Simulation summary

With vdW-DF3-opt2, we obtain for Bi(IO3)2Cl in C2, no. 5 an average volume per atom of 19.5 Å3/atom.